Calculated properties

| Formula | Symmetry | System | Functional | Remark | Result |
|---|---|---|---|---|---|
| trichromium silicide | Pm-3n, cubic | chromium atoms randomly occupying silicon lattice sites, 6.2 per 100 lattice sites, or 25% of the Si sites | r²SCAN on PBEsol geometries | - | density of states at the Fermi level 0.75 states/(eV atom) |
| niobium disilicide | P6222, hexagonal | anti-site disordering, long-range order parameter 0.76, where 1 is ordered and 0 random | DFT (PBEsol) | - | density of states at the Fermi level 0.38 states/(eV atom); energy above the perfect crystal 0.243 eV/atom |
| IrAl | Pm-3m | free-standing 1.05 nm thick (100) film, 7 atomic layers, both faces Al-terminated | PBEsol on rescaled r²SCAN geometries | - | density of states at the Fermi level 0.566 states/(eV atom) |
| MoP | P-6m2 | free-standing 0.49 nm thick (11-20) film, 3 atomic layers | PBEsol on rescaled r²SCAN geometries | - | density of states at the Fermi level 0.327 states/(eV atom) |
| tungsten silicide | I4/mmm, tetragonal | randomly located tungsten vacancy defects (V_W), 5.8 per 100 lattice sites, or 17% of the W sites | DFT (PBEsol) | - | density of states at the Fermi level 0.14 states/(eV atom) |
| NiSi | Pnma | free-standing 0.57 nm diameter [001] nanowire, 12 atoms per repeat, as Ni6Si6 | PBEsol on rescaled r²SCAN geometries | partly reconstructed from the ideal cut; functionals differ widely on its moments; its moments gain little, and may vanish with more k-points | density of states at the Fermi level 1.04 states/(eV atom) |
| RuAl | Pm-3m | antisite disorder, long-range order parameter 0.00, where 1 is ordered and 0 random | r²SCAN on PBEsol geometries | run without spin, though such a defect may be magnetic; a cell changed shape, which a film might not allow | density of states at the Fermi level 0.62 states/(eV atom); energy above the perfect crystal 0.360 eV/atom |
| dipalladium silicide | P-62m, hexagonal | unsupported Ø 0.56 nm nanowire with [0001] axial orientation, made, 6 atoms per repeat, as Pd4Si2 | RPBE on rescaled r²SCAN geometries | partly reconstructed from the ideal cut | density of states at the Fermi level 0.629 states/(eV atom) |
| ruthenium metal | P63/mmc, hexagonal | suspended (0001)-oriented film, 2.99 nm in thickness,, 14 atomic layers, with 7.9 O atoms/nm² adsorbed in an ordered layer on the top face | r2SCAN meta-GGA | a slightly lower magnetic state may exist | density of states at the Fermi level (per atom of the conductor) 0.884 states/(eV atom) |
| titanium monosilicide | Pnma, orthorhombic | anti-site disordering, long-range order parameter 0.75, where 1 is ordered and 0 random | LDA on PBEsol geometries | run without spin, though such a defect may be magnetic; the lattice partly rebuilt itself on relaxing; a cell changed shape, which a film might not allow | density of states at the Fermi level 0.63 states/(eV atom); energy above the perfect crystal 0.289 eV/atom |
| iridium | Fm-3m, cubic | suspended (110)-oriented film, 1.36 nm in thickness,, 10 atomic layers | r2SCAN meta-GGA | - | density of states at the Fermi level 1.17 states/(eV atom) |
| Al5W | P6322, hexagonal | aluminum atoms randomly occupying tungsten lattice sites, 6.2 per 100 lattice sites, or 38% of the W sites | DFT (PBEsol) | - | density of states at the Fermi level 0.36 states/(eV atom) |
| cobalt metal | P63/mmc, hexagonal | unsupported Ø 1.27 nm nanowire with [2-1-10] axial orientation, made, 30 atoms per repeat | DFT (PBEsol) | a lower magnetic state may have been missed | density of states at the Fermi level 1.02 states/(eV atom) |
| tantalum heminitride | P-3m1, trigonal | silicon atoms randomly occupying tantalum lattice sites, 12.1 per 100 lattice sites, or 18% of the Ta sites | DFT (PBEsol) | the lattice partly rebuilt itself on relaxing; a cell changed shape, which a film might not allow | density of states at the Fermi level 0.40 states/(eV atom) |
| titanium monocarbide | Fm-3m, cubic | nitrogen atoms randomly occupying carbon lattice sites, 12.0 per 100 lattice sites, or 24% of the C sites | DFT (PBEsol) | - | density of states at the Fermi level 0.22 states/(eV atom) |
| Ag | Fm-3m | free-standing 0.62 nm thick (100) film, 3 atomic layers | PBEsol + non-self-consistent spin-orbit coupling on rescaled r²SCAN geometries | - | density of states at the Fermi level 0.312 states/(eV atom) |
| niobium trialuminide | I4/mmm, tetragonal | anti-site disordering, D022 structure, long-range order parameter 0.89, where 1 is ordered and 0 random | LDA on PBEsol geometries | - | density of states at the Fermi level 0.28 states/(eV atom); energy above the perfect crystal 0.093 eV/atom |
| platinum | Fm-3m, cubic | suspended (100)-oriented film, 0.78 nm in thickness,, 4 atomic layers | DFT (PBEsol) | - | density of states at the Fermi level 1.78 states/(eV atom) |
| tantalum mononitride | P-6m2, hexagonal | unsupported Ø 1.07 nm nanowire with [0001] axial orientation, made, 24 atoms per repeat, as Ta12N12 | PBEsol on rescaled r²SCAN geometries | functionals differ widely on its moments | density of states at the Fermi level 0.338 states/(eV atom) |
| platinum monosilicide | Pnma, orthorhombic | suspended (010)-oriented film, 0.18 nm in thickness,, 1 atomic layer | RPBE on rescaled r²SCAN geometries | as cut, the layer is separate chains rather than a bonded sheet; partly reconstructed from the ideal cut | density of states at the Fermi level (broadened, with the Fermi level inside its gap) 0.189 states/(eV atom) |
| Al3Sc | Pm-3m | randomly placed interstitial H atoms, 12.0 per 100 lattice sites, begun on the site that a DFT search chose | r²SCAN on PBEsol geometries | the interstitials may not be on their most stable site | density of states at the Fermi level 0.30 states/(eV atom) |
| tungsten monocarbide | P-6m2, hexagonal | unsupported Ø 1.54 nm nanowire with [2-1-10] axial orientation, made, 52 atoms per repeat, as W26C26 | RPBE on rescaled r²SCAN geometries | functionals differ widely on its moments; its moments gain little, and may vanish with more k-points | density of states at the Fermi level 0.353 states/(eV atom) |
| tantalum disilicide | P6222, hexagonal | anti-site disordering, long-range order parameter 0.50, where 1 is ordered and 0 random | LDA on PBEsol geometries | the lattice partly rebuilt itself on relaxing; a cell changed shape, which a film might not allow | density of states at the Fermi level 0.41 states/(eV atom); energy above the perfect crystal 0.385 eV/atom |
| tantalum metal | Im-3m, cubic | phosphorus atoms randomly occupying tantalum lattice sites, 6.0 per 100 lattice sites | DFT (PBEsol) | - | density of states at the Fermi level 1.0 states/(eV atom) |